Computed values

BiFeO4 [I41md] | r²SCAN+U shifted to the HSE06 gap | n(0) 2.42 | electronic dielectric constant 5.85 | index of refraction at 589 nm 2.66 | static electronic birefringence 0.136 | double refraction for 589 nm light 0.143 | direct optical absorption onset E_onset at 1 μm⁻¹ 1.77 eV
Ga3 Ru4 Sn1 [P4/mmm] | r²SCAN | unscreened plasma energy of the conduction electrons 6.63 eV | smallest eigenvalue of the unscreened plasma frequency tensor 6.37 eV | energy of the lowest plasmon mode 1.69 eV | transparency bandwidth above the plasmon resonance 0.00 eV | αs (opaque sample) 41 % | daylight transmittance of a 10 nm film 34 %
LiTaCl6 [P-31m] | r²SCAN+rVV10 | cohesive energy per atom with spin-orbit coupling (SOC) 3.89 eV atom⁻¹
Pd1 Sb2 Sr1 Zn1 [P4/nmm] | r²SCAN | computed band gap with SOC 0.00 eV
Sr3Ag8In3 [C2/m] | r²SCAN | average volume of strontium atoms by Bader partitioning 19.9 Å^3 | average volume of silver atoms by Bader partitioning 24.4 Å^3 | average volume of indium atoms by Bader partitioning 25.9 Å^3
Ag1 Au5 Pd6 [Cmmm] | r²SCAN | Fermi-level density of states 0.58 per eV per atom
Au1 Ba2 Zn1 [P4/mmm] | r²SCAN | closest Ba–Au contact distance 3.46 Å | closest Ba–Zn contact distance 3.52 Å
Bi1 H1 Mg1 Ra1 [P3m1] | r²SCAN+rVV10 shifted to the HSE06 gap | n(0) 2.93 | electronic dielectric constant 8.61 | index of refraction at 589 nm 3.67 | static electronic birefringence 0.249 | double refraction for 589 nm light 0.625 | direct optical absorption onset E_onset at 1 μm⁻¹ 2.17 eV